Simulation summary

[transition-state theory on r2SCAN+rVV10] clean (110) facet of W, bis(cyclopentadienyl)dimethylhafnium adsorbed on a full inhibitor layer of ethanol (bound by EtOH → C2H5O* + ½ H2; 6.7 per nm²), less one molecule per cell,, simulation cell cross-section 1.48 nm² (remark: not checked against measurements; the reference layer relaxed to a lower form; with estimated vibrations): Arrhenius activation energy of molecular desorption at 250 °C = 0.59 eV, log10 of the pre-exponential factor for molecular desorption in s⁻¹ at 250 °C = 17.8, log10(k_des/s⁻¹) for molecular desorption at 150 °C = 10.8, log10(k_des/s⁻¹) for molecular desorption at 250 °C = 12.1, log10(k_des/s⁻¹) for molecular desorption at 350 °C = 13.0